Calculated properties

| crystal | case | functional | remark | result |
|---|---|---|---|---|
| an adlayer of PhEt on Mo(110) | 1.75 nm² cell, PhEt: ethylbenzene | rev-vdW-DF2 | not checked against measurements; at best metastable in rev-vdW-DF2; a forced packing, past saturation | coverage-averaged adsorption energy at 3.4/nm², per adsorbate, negative when stable -1.39 eV |
| CH2CHCHCH2-covered Rh(211) | 1.07 nm² cell | r2SCAN+rVV10//rev-vdW-DF2 | the slab's lower magnetic state isn't used | coverage-averaged adsorption energy at 0.9/nm², per adsorbate, negative when stable -3.28 eV; coverage-averaged adsorption energy at 1.9/nm², per adsorbate, negative when stable -3.22 eV; coverage-averaged adsorption energy at 2.8/nm², per adsorbate, negative when stable -2.82 eV; coverage-averaged adsorption energy at 3.7/nm², per adsorbate, negative when stable -2.57 eV |
| C2H4-covered Ir(211) | 1.09 nm² cell | r2SCAN+rVV10//rev-vdW-DF2 | - | coverage-averaged adsorption energy at 0.9/nm², per adsorbate, negative when stable -2.26 eV; coverage-averaged adsorption energy at 1.8/nm², per adsorbate, negative when stable -2.27 eV; coverage-averaged adsorption energy at 2.7/nm², per adsorbate, negative when stable -2.27 eV; coverage-averaged adsorption energy at 3.7/nm², per adsorbate, negative when stable -2.11 eV; coverage-averaged adsorption energy at 5.5/nm², per adsorbate, negative when stable -1.73 eV; coverage-averaged adsorption energy at 6.4/nm², per adsorbate, negative when stable -1.52 eV |
| CO adsorbed on Al/Co-terminated CoAl(110) | 0.91 nm² cell | optB88-vdW//rev-vdW-DF2 | not checked against measurements; at best metastable in rev-vdW-DF2; a forced packing, past saturation | coverage-averaged adsorption energy at 15.4/nm², per adsorbate, negative when stable -0.97 eV |
| CH3-covered Ru(10-15) | 1.35 nm² cell | r2SCAN+rVV10//rev-vdW-DF2 | - | coverage-averaged adsorption energy at 10.3/nm², per adsorbate, negative when stable -1.95 eV; coverage-averaged adsorption energy at 11.1/nm², per adsorbate, negative when stable -1.86 eV |